[DFT (r2SCAN)] C dangling bond (backed by three Si, a C adatom over a second-layer C) with added Cl near the interface of SiO2 on the polar faces of 4H-SiC, 0.4 Å into the amorphous SiO2 from interface 1, the Si face, (0001), of 4H-SiC against SiO2 (remark: one site in one model; a metastable level in HSE06; a lower structure may be missing; the passivant also bonds to other atoms; the defect moves or rebonds away from this site; a nearby site is lower; a lower state of another sort isn't counted; the same calculation in HSE06 missed its lab check): +2/+1 CTL referenced to the 4H-SiC VBM = 1.30 eV